Computed values

r²SCAN+rVV10 with HSE06 band edges predicts that R-3m AgScO2(0001) contacted by P6_3/mmc Ti2AlN(0001) (remark: this method failed a lab check: a barrier's change between two metals on one substrate) has an n-SBH of 2.72 eV and a p-SBH of 0.80 eV.
r²SCAN with HSE06 band edges predicts that CdS(000-1) covered by PdGe (remark: this method failed a lab check: a barrier's change between two contacts on one III–V crystal; this method failed a lab check: a barrier's change between two nitrides or other such compounds on Si or Ge) has an n-SBH of 0.32 eV and a p-SBH of 1.84 eV.
r²SCAN with HSE06 band edges predicts that Si(111) covered by MoN (remark: this method failed its lab check) has an n-SBH of 0.04 eV and a p-SBH of 1.07 eV.
r²SCAN with HSE06 band edges predicts that InGaAs2(110) covered by Gd3Si5 (remark: this method failed a lab check: a barrier's change between two contacts on one III–V crystal; this method failed a lab check: a barrier's change between two nitrides or other such compounds on Si or Ge; 4f levels left out) has an n-SBH of -0.05 eV and a p-SBH of 0.57 eV.
r²SCAN+rVV10 with HSE06 band edges predicts that I4_1/amd ZrSiO4(110) contacted by P6_3/mmc Ti3Al(10-10) (remark: this method failed a lab check: a barrier's change between two metals on one substrate) has an n-SBH of 1.47 eV and a p-SBH of 5.02 eV.
r²SCAN+rVV10 with HSE06 band edges predicts that the Al(001)/AlN(10−10) interface has an n-SBH of 2.46 eV. In the lab, Al on AlN shows a Schottky barrier for electrons of 1.76 eV (film).
r²SCAN with HSE06 band edges predicts that Yb3Ge5 on AlAs(001) (remark: this method failed a lab check: a barrier's change between two contacts on one III–V crystal; this method failed a lab check: a barrier's change between two nitrides or other such compounds on Si or Ge) has an n-SBH of 0.56 eV and a p-SBH of 1.44 eV.
r²SCAN with HSE06 band edges predicts that 3C-SiC(001) covered by PdIn (remark: this method failed its lab check) has an n-SBH of 0.88 eV and a p-SBH of 1.35 eV.
r²SCAN with HSE06 band edges gives Mo3Si on Si(001), with segregated In (remark: this method failed its lab check) an n-SBH of 0.52 eV and a p-SBH of 0.60 eV.
r²SCAN+rVV10 with HSE06 band edges predicts that Fm-3m Co2FeAl(100) on P4/nmm LaCuOS(001) (remark: this method failed a lab check: a barrier's change between two metals on one substrate) has an n-SBH of 1.61 eV and a p-SBH of 1.24 eV.
r²SCAN with HSE06 band edges predicts that ZnO(0001) covered by NiGa (remark: this method failed its lab check) has an n-SBH of 0.41 eV and a p-SBH of 2.09 eV.
r²SCAN+rVV10 with HSE06 band edges predicts that P3_121 GaPO4(0001) contacted by P-3m1 TiSe2(0001) (remark: this method failed a lab check: a barrier's change between two metals on one substrate) has an n-SBH of 4.40 eV and a p-SBH of 2.32 eV.
r²SCAN+rVV10 with HSE06 band edges predicts that Pbcn CaNb2O6(110) contacted by Cmcm CrB(021) (remark: this method failed a lab check: a barrier's change between two metals on one substrate) has an n-SBH of 0.74 eV and a p-SBH of 4.54 eV.
r²SCAN with HSE06 band edges gives Pd3Sn on AlN(0001) (remark: this method failed its lab check) an n-SBH of 2.56 eV and a p-SBH of 3.05 eV.
r²SCAN with HSE06 band edges gives AlGaN2(0001) covered by ReB2 (remark: this method failed its lab check) an n-SBH of 0.24 eV and a p-SBH of 3.94 eV.
r²SCAN+rVV10 with HSE06 band edges gives Pm-3m Ba3SnO(100) on Pmc21 AlInN2(010) [wurtzite (10-10)] (remark: this method failed a lab check: a barrier's change between two metals on one substrate) an n-SBH of 1.59 eV and a p-SBH of 0.93 eV.
r²SCAN+rVV10 with HSE06 band edges predicts that P-4m2 InGaSb2(100) [zincblende (110)] contacted by P-6m2 TaN(10-10) (remark: this method failed a lab check: a barrier's change between two metals on one substrate) has an n-SBH of -0.38 eV and a p-SBH of 0.50 eV.
r²SCAN with HSE06 band edges gives Ta2Si on O-terminated diamond(001) (remark: this method failed its lab check) an n-SBH of 3.18 eV and a p-SBH of 2.11 eV.
r²SCAN+rVV10 with HSE06 band edges predicts that Cmc2_1 Rb2S3(010) contacted by P6_3/mmc Ti2AlN(0001) (remark: this method failed a lab check: a barrier's change between two metals on one substrate) has an n-SBH of 0.60 eV and a p-SBH of 1.80 eV.
r²SCAN+rVV10 with HSE06 band edges gives P4_12_12 SiO2(101) contacted by Pm-3m CuAu3(111) (remark: this method failed a lab check: a barrier's change between two metals on one substrate) an n-SBH of 3.67 eV and a p-SBH of 3.89 eV.
r²SCAN with HSE06 band edges gives AlP(001) covered by HfPt3 (remark: this method failed its lab check) an n-SBH of 0.76 eV and a p-SBH of 1.50 eV.
r²SCAN with HSE06 band edges predicts that Ge(001) covered by Nb2AlC (remark: this method failed its lab check) has an n-SBH of 0.50 eV and a p-SBH of 0.15 eV.
r²SCAN+rVV10 with HSE06 band edges gives Fm-3m MnSe(100) contacted by Fddd TiSi2(111) (remark: this method failed a lab check: a barrier's change between two metals on one substrate) an n-SBH of 1.56 eV and a p-SBH of 0.64 eV.
r²SCAN with hybrid band edges predicts that amorphous La0.9Al0.1O1.5 deposited on 3C-SiC (remark: a learned potential made the glass; this method failed its lab check) has a conduction band offset (La0.9Al0.1O1.5 minus 3C-SiC) of 2.943 eV and a valence band offset (barrier for holes from 3C-SiC into La0.9Al0.1O1.5) of 0.115 eV.